Computed values

Task: estimate the BEEF-vdW result for AuRuTi2 (110) (P4/mmm) (4.3 Å slab).
Answer: work function 4.3 eV

Q: What does LDA give for the (110) surface of Y4ZnAl3 (P4/mmm) (5.0 Å film)?
A: The work function is 2.6 eV.

Q: What does r2SCAN+SOC give for N3NbZr3 (001) (Cmcm) (11.5 Å slab)?
A: The work function is 3.0 eV.

Q: What does rVV10 give for FeW3 (110) (Fm-3m) (8.7 Å slab)?
A: The work function is 5.0 eV.

Q: What does MS1 give for a thin (10-10)-oriented layer of Cu2Ti (ca. 7 Å thick, outermost copper exchanged for silver)?
A: The work function is 4.5 eV.

Task: estimate the r2SCAN result for a thin (001)-oriented layer of Cl4Pa (~8 Å thick) (remark: doubtful).
Answer: work function 5.0 eV

Q: What does r2SCAN give for a thin (001)-oriented layer of Au3Pd4 (thickness ≈ 10 Å, indexed as {110} in the underlying cubic cell, Ni substituted for the outermost Pd) (remark: doubtful)?
A: The work function is 4.1 eV.

Q: What does HISS give for Ni2VZn (110) (P4/mmm) (5.4 Å slab)?
A: The work function is 4.3 eV.

Task: estimate the HSE06 result for the (100) surface of Pu2Pd2In (P4/mbm) (11.1 Å film) (remark: not the ground state).
Answer: work function 3.0 eV

Q: What does SCAN+rVV10 give for the (100) surface of YCo2Si2 (I4/mmm) (7.7 Å film)?
A: The work function is 4.3 eV.

Q: What does HSE06 give for Ca3Ga3Ge2Pd (10-10) (P-62m) (6.0 Å slab)?
A: The work function is 3.4 eV.

Q: What does r2SCAN+SOC give for the (010) surface of WIrRh (P21/m) (8.7 Å film)?
A: The work function is 5.1 eV.